Simulation summary

crystal	system	method	remark	mean optical permittivity
(Al, Nb) co-doped monoclinic HfO2 (P21/c) with 6.25% Al and 6.25% Nb on the cation sites	fully relaxed, single Hf28Al2Nb2O64 SQS	DFT (LDA)	not checked against measurements	5.05
HfO2, tetragonal, S.G. P42/nmc, 3.12% of cation sites occupied by Te	fully relaxed, single Hf31TeO64 SQS	hybrid DFT (HSE06)	not checked against measurements; the tetragonal cell is distorted, and is tetragonal only on average; the cell is held, and may deform if free	4.46
P42/nmc-phase Hf0.5Zr0.5O2 whose cation sites are 3.12% Be and whose O sites are 1.56% vacant, the vacancies compensating the dopant	epitaxial constraint: polar phase (001), biaxial strain +2%, orientation of lowest energy for this phase, 1 SQS, Zr16Hf15BeO63	DFT (PBEsol)	not checked against measurements; the tetragonal cell is distorted, and is tetragonal only on average	4.98
monoclinic (P21/c) Hf0.5Zr0.5O2 with Al on 12.5% of the cation sites, Si on 6.25% of the cation sites and compensating vacancies on 3.12% of the O sites	stress-free, one quasi-random Hf13Zr13Al4Si2O62 cell	DFT (LDA)	not checked against measurements	4.75
tetragonal (P42/nmc) ZrO2 with Sr on 3.12% of the cation sites and Mo on 3.12% of the cation sites	stress-free, one quasi-random Zr30SrMoO64 cell	DFT (PBEsol)	not checked against measurements	5.59
tetragonal ZrO2 (P42/nmc) whose cation sites are 6.25% Al and 6.25% Sc and whose O sites are 3.12% vacant for charge compensation	fully relaxed, single Zr28Al2Sc2O62 SQS	r²SCAN+rVV10	not checked against measurements; the tetragonal cell is distorted, and is tetragonal only on average	4.91
monoclinic (P21/c) HfO2 with Si on 12.5% of the cation sites, with the dopants filling adjacent cation planes in turn, normal to the polar phase's b axis	stress-free, Hf28Si4O64 cell	hybrid DFT (HSE06)	not checked against measurements; the monoclinic phase is strongly distorted	4.16
tetragonal-phase Hf0.25Zr0.75O2 with space group P42/nmc	fully relaxed, single Zr24Hf8O64 SQS	DFT (r2SCAN)	not checked against measurements	4.99